{"formula": "BiSb3SeSTe4", "sg": "Cm, #8", "xc": "PBEsol+D3", "remark": "doubtful: it includes the strain energy of another functional's geometry", "enthalpy of mixing ΔH_mix from the P1 end members BiSb3Se2Te4 and BiSb3S2Te4 [meV per atom]": 4.022}